Computed values

Formula; Symmetry; System; Method; Remark; Result; observed
AlPt2Hf2Sb; No. 122; -; PBEsol; -; lowest optical phonon at the zone centre (negative if imaginary) 94.15 cm⁻¹; -
AlB2N3; No. 156; -; r2SCAN; -; theoretical smallest direct gap 4.884 eV; -
SnGe2; No. 164; (0001) biaxial strain, ε = -1%; r2SCAN; -; strain normal to the (0001) plane 0.398 %; -
MgCa; No. 65; -; r²SCAN+D4; -; theoretical band gap 0.00 eV; -
Al2RhRu2Ti; No. 65; -; HSE06; without LO-TO splitting; highest zone-center phonon 352 cm-1; -
Ga3NPAs; No. 156; -; PBEsol; without LO-TO splitting; highest zone-center phonon 565 cm-1; -
Ga3ZnLa; No. 119; -; LDA; -; volume 18.7 Å³/atom; -
Sr4B2O6BrCl; No. 156; same cell size and shape as Ba4B2O6BrCl; PBEsol; -; static dielectric constant 15.3; -
Zn2CuBa; No. 166; -; PET-OMAD-S (machine-learned potential); -; volume 22.6 Å³/atom; -
Nb3Ru; Pm-3n; -; PBEsol; -; density of states within about 0.2 eV of the Fermi level 0.726 states/eV per atom; -
Cd5PbTe5S; No. 146; -; SOGGA; -; volume 33.2 Å³/atom; -
distrontium silicate; No. 139; same cell size and shape as Ca2SiO4; r2SCAN; -; "lowest optical phonon at the zone centre (negative if imaginary) 176.4 cm⁻¹; mean electronic relative permittivity 3.588; long-wavelength refractive index (mean over directions) 1.894; birefringence (extraordinary less ordinary index) 0.010"; unstrained Sr2SiO4 (phase not stated): refractive index = 1.732 (at 589 nm, middle principal value)
MnCuSe2; P-4m2; -; PBEsol+DMFT; -; "largest lasting moment of a d shell in the paramagnet 4.244 μB; largest instantaneous moment of a d shell 4.355 μB"; -
GaHf2N; No. 194; -; r2SCAN; -; lowest optical phonon at the zone centre (negative if imaginary) 58.65 cm⁻¹; -
Sr2CN2F2; No. 164; -; optB88-vdW; -; lowest optical phonon at the zone centre (negative if imaginary) 68.10 cm⁻¹; -
BiPbO2F; No. 11; uniaxial strain ∥ [001]: +1.5%; r2SCAN; -; static dielectric constant 27.3; -